First-principles data

HSE06 predicts that the K_{i}–C_{O} complex in alpha-quartz SiO2 (#154) (net spin moment: 1 μB for charge 0, 0 μB for charge -1) has a mass-weighted displacement ΔQ between the charge states (0/-1) of 1.59 amu^½ Å and a largest displacement of an atom between the charge states (0/-1) of 0.10 Å.
DD-r2SCAN predicts that N on O's site in anatase TiO2 (I41/amd) (net spin 2 μB at charge +3 and 1 μB at charge +2, in a metastable form at charge +3) (remark: one charge is never the lowest (negative U)) has a mass-weighted displacement ΔQ between the charge states (+3/+2) of 4.56 amu^½ Å and a largest displacement of an atom between the charge states (+3/+2) of 0.73 Å.
HISS predicts that the Mn_{Ga}–Ge_{Ga} complex in GaN (net spin moment: 4 μB for charge +1, 5 μB for charge 0) has a mass-weighted displacement ΔQ between the charge states (+1/0) of 1.30 amu^½ Å and a largest displacement of an atom between the charge states (+1/0) of 0.17 Å.
HSE06 gives the H_{i}–Ca_{Al} complex in AlN (μ_tot(q = 0) = 0 μB, μ_tot(q = -1) = 1 μB, q = -1 in a metastable atomic configuration) (remark: one charge is never the lowest (negative U)) a mass-weighted displacement ΔQ between the charge states (0/-1) of 1.63 amu^½ Å and a largest displacement of an atom between the charge states (0/-1) of 0.61 Å.
HISS predicts that interstitial Al in α-Al2O3 (R-3c) (net spin 0 μB at charge -1 and 1 μB at charge -2, in a metastable form at charge -1) has a mass-weighted displacement ΔQ between the charge states (-1/-2) of 2.99 amu^½ Å and a largest displacement of an atom between the charge states (-1/-2) of 0.32 Å.
DD-r2SCAN gives the Ir_{Ga} defect in GaAs (net spin moment: 0 μB for charge +2, 1 μB for charge +1) a mass-weighted displacement ΔQ between the charge states (+2/+1) of 2.37 amu^½ Å and a largest displacement of an atom between the charge states (+2/+1) of 0.10 Å.
HSE06 gives interstitial O near the interface of SiO2 on Si(111) (0.7 Å into the Si from interface 1, bonded to 2 Si at charge 0, bonded to 2 Si at charge -2) (remark: one site in one model; one charge is only metastable; its rebonding leaves an atom further out short of a bond; this method missed its lab check) a mass-weighted displacement ΔQ between the charge states (-1/-2) of 3.4 amu^½ Å.
HSE06 gives interstitial H near the interface of Si3N4 on Si(111) (1.3 Å into the amorphous Si3N4 from interface 2, bonded to 1 N at charge +1, bonded to 1 N at charge -1) (remark: one site in one model; its rebonding leaves an atom further out short of a bond; the H stays a proton, with its electrons on the stack's own atoms; this method missed its lab check; includes rebonding) a mass-weighted displacement ΔQ between the charge states (+1/0) of 4.9 amu^½ Å.